At the DFT (r2SCAN) level, tetragonal pentavanadium trisilicide shows an interband ε2 at 0.5 eV of 82, an interband ε2 at 0.75 eV of 55, an interband ε2 at 1 eV of 40, an interband ε2 at 1.25 eV of 37, an interband ε2 at 1.5 eV of 32 and an interband ε2 at 2 eV of 23.
According to r²SCAN+rVV10 shifted to the HSE06 gap, YRb2P2S7 (C2) has a direct absorption edge (α = 1 μm⁻¹) of 3.59 eV, a calculated excess of the optical onset over the energy gap of 0.34 eV, a direct absorption edge (α = 10 μm⁻¹) of 4.37 eV, a direct absorption coefficient at 589 nm of 0.00 per μm and a theoretical maximum power conversion efficiency of a 0.5 μm thick solar cell from direct absorption of 1.1 %.
At the DFT (r2SCAN) level, ZrZnGaAl (Pmmm) shows a modulus of rigidity of 81.7 GPa, a Young's modulus of 198 GPa, a transverse contraction ratio of 0.21, a volumetric mass density of 6.35 g cm⁻³, an incompressibility K of 113 GPa and an AU of 0.00.
According to DFT (r2SCAN), Mg3Ca4Sr2Ba3Si6O24 (P3) has a Ba 5p PDOS per atom integrated over occupied states of 5.9, an occupied Ba 5p band centre relative to the VBM of -10.10 eV, a Si 3p PDOS per atom integrated over occupied states of 0.9, an occupied Si 3p band centre relative to the VBM of -3.55 eV, an O 2p PDOS per atom integrated over occupied states of 5.3 and an occupied O 2p band centre relative to the VBM of -2.05 eV.
At the DFT (r2SCAN) level, Pd7LaO12 (Im-3) shows a La 5d PDOS per atom integrated over occupied states of 1.1, a band center ε_5d − EF of occupied La states of -4.33 eV, a La 4f PDOS per atom integrated over occupied states of 0.2, a band center ε_4f − EF of occupied La states of -3.05 eV, a Pd 4d PDOS per atom integrated over occupied states of 8.2 and a band center ε_4d − EF of occupied Pd states of -3.37 eV.
According to DFT (r2SCAN), PtIr4Sc5 (P4/mmm) has a Sc-3d N(EF) per eV per Sc atom of 0.19, an Ir-5d N(EF) per eV per Ir atom of 0.20 and a Pt-5d N(EF) per eV per Pt atom of 0.26.
At the hybrid DFT (HSE06) level, ErLiCs2Br6 (R-3m) (remark: 4f levels left out) shows a calculated direct gap Eg^dir of 5.47 eV.
According to DFT (r2SCAN), SnSc3N (Pm-3m) has a volume per atom of 18 A^3/atom.
According to r²SCAN+U, Cr2MnRbO8 (P-1) has an electron DOS effective mass of 11 mₑ, an effective DOS Nc (T = 300 K) of 9.4e+20 per cm³, a separation between the lowest conduction band and the next one of the same spin of 0.59 eV, an effective mass (holes) of 6.8 mₑ, a hole density-of-states effective mass of 5.4 mₑ and a VB effective density of states at 300 K of 3.2e+20 per cm³.
According to DFT (r2SCAN), Zn2MgO3 (Cc) has a modulus of rigidity of 43.9 GPa, a Young's modulus of 119 GPa, a transverse contraction ratio of 0.36, a volumetric mass density of 4.76 g cm⁻³, an incompressibility K of 141 GPa and an AU of 2.2.
At the r²SCAN+U level, FeCaP2O7 (P-1) shows a stiffness matrix element C45 of -12.2 GPa, a stiffness matrix element C46 of 5.9 GPa and a stiffness matrix element C56 of 0.1 GPa.
At the r²SCAN+rVV10 level, C22H28Br2N4O2PtS2 (P-1) shows a mean Bader atomic volume of nitrogen of 13.0 Å³, a mean Bader atomic volume of hydrogen of 6.1 Å³, a mean Bader atomic volume of platinum of 25.0 Å³, a mean Bader atomic volume of carbon of 9.4 Å³, a mean Bader atomic volume of oxygen of 16.3 Å³ and a mean Bader atomic volume of sulfur of 25.9 Å³.
At the r²SCAN+rVV10 level, Ba5As9 (Fdd2) shows a Ba-5d N(EF) per eV per Ba atom of 0.14, an As-4s N(EF) per eV per As atom of 0.005 and an As-4p N(EF) per eV per As atom of 0.25.
At the r²SCAN+U level, CaBiFe2O6 (R3) shows a calculated bandgap of 0.0 eV.
According to DFT (r2SCAN), ZnCu2Mg8 (Immm) has a Cu-3d N(EF) per eV per Cu atom of 0.034 and a Zn-3d N(EF) per eV per Zn atom of 0.003.
At the r²SCAN+rVV10 level, GaY5Te4 (I4/m) shows a bulk modulus K of 64 GPa.